First-principles data

Our DFT code (r2SCAN) predicts that GaAs, doped with 10^19.4 cm⁻³ Be, grown at 750 °C with anion share 0.5 and 10^−1 bar of hydrogen, annealed at 400 °C (remark: in holes, at the solubility limit) has a log10 of the doping limit in cm⁻³ of 20.54.

HSE (33% exact exchange) defect energies in mass action gives a crystal of SnSe with sodium doping of 10^18.15 per cm³, thermally annealed at 275 °C following 325 °C growth at anion share 1 under hydrogen at 10^−2.5 bar (remark: in holes, at the solubility limit) a log10 of the doping limit in cm⁻³ of 18.90.

Our DFT code (r2SCAN) predicts that gallium-doped germanium with a dopant concentration of 10^20.35 cm⁻³, grown at 900 °C under a hydrogen partial pressure of 10^−2.5 bar (remark: in holes, at the solubility limit) has a log10 of the doping limit in cm⁻³ of 20.94.

Our DFT code (r2SCAN) gives CdTe, doped with 10^17.6 cm⁻³ As, grown at 500 °C with anion share 0.1 (remark: in holes, at the solubility limit) a log10 of the doping limit in cm⁻³ of 18.90.

HSE (33% exact exchange) defect energies in mass action predicts that GaSb–GaAs mixed crystal with 20% GaAs and Zn impurities at a density of 10^18.2 cm⁻³ (growth conditions: 450 °C, anion share 0.3) (remark: in holes, at the solubility limit) has a log10 of the doping limit in cm⁻³ of 19.90.

Our DFT code (r2SCAN) gives GaP with 38% GaAs, doped with 10^19.3 cm⁻³ Be, grown at 720 °C with anion share 0.5 and 10^−1 bar of hydrogen, annealed at 550 °C (remark: in holes, at the solubility limit) a log10 of the doping limit in cm⁻³ of 20.11.

VASP (PBEsol with hybrid band edges) predicts that (Zn, B)-codoped GaSb (10^17.3 and 10^19.2 cm⁻³, respectively) grown at 700 °C with anion share 0.5 under a hydrogen partial pressure of 10^−1 bar and post-annealed at 700 °C (remark: in holes, at the solubility limit) has a log10 of the doping limit in cm⁻³ of 20.33.

Our DFT code (r2SCAN) gives GaAs with 35% AlAs, doped with 10^16.4 cm⁻³ Zn, grown at 675 °C with anion share 0.38 and 10^−1 bar of hydrogen, annealed at 400 °C (remark: in holes, at the solubility limit) a log10 of the doping limit in cm⁻³ of 19.90.

Our DFT code (r2SCAN) predicts that 10^20.27 cm⁻³ Nb-doped WS2 from growth at 1100 °C and anion share 0.8 (remark: in holes, at the solubility limit) has a log10 of the doping limit in cm⁻³ of 20.87.

VASP (PBEsol with hybrid band edges) predicts that GaSb–AlSb mixed crystal with 12% AlSb and Zn impurities at a density of 10^18.5 cm⁻³ (growth conditions: 700 °C, anion share 1) (remark: in holes, at the solubility limit) has a log10 of the doping limit in cm⁻³ of 20.44.

Our DFT code (r2SCAN) predicts that a crystal of WSe2 with niobium doping of 10^17.1 per cm³, thermally annealed at 425 °C following 600 °C growth at anion share 0.3 under hydrogen at 10^−3.5 bar (remark: in holes, at the solubility limit) has a log10 of the doping limit in cm⁻³ of 20.68.

VASP (PBEsol with hybrid band edges) predicts that a sample of ZnTe grown at 770 °C (anion share 0.96) with 10^18.85 Li and 10^20.7 S dopant atoms per cubic centimeter (remark: in holes, at the solubility limit) has a log10 of the doping limit in cm⁻³ of 18.51.

VASP (PBEsol with hybrid band edges) gives a solid solution of 40 mol% AlSb in GaSb, Be-doped at a level of 10^17.3 cm⁻³, grown under hydrogen (10^−3 bar, 450 °C, anion share 0.65) and thermally annealed at 350 °C (remark: in holes, at the solubility limit) a log10 of the doping limit in cm⁻³ of 18.93.

VASP (PBEsol with hybrid band edges) predicts that GaSb, doped with 10^19 cm⁻³ Cd, grown at 400 °C with anion share 0.8 (remark: in holes, at the solubility limit) has a log10 of the doping limit in cm⁻³ of 19.38.

HSE (25% exact exchange, 33% in cubic BN) defect energies in mass action predicts that a crystal of BP with beryllium doping of 10^19 per cm³, thermally annealed at 600 °C following 1100 °C growth at anion share 0.5 under hydrogen at 10^−1 bar (remark: in holes, at the solubility limit) has a log10 of the doping limit in cm⁻³ of 18.47.

VASP (PBEsol with hybrid band edges) gives GaSb, doped with 10^19.65 cm⁻³ Zn and 10^17.85 cm⁻³ Te, grown at 525 °C with anion share 1 and 10^−1 bar of hydrogen, annealed at 400 °C (remark: in holes, at the solubility limit) a log10 of the doping limit in cm⁻³ of 20.34.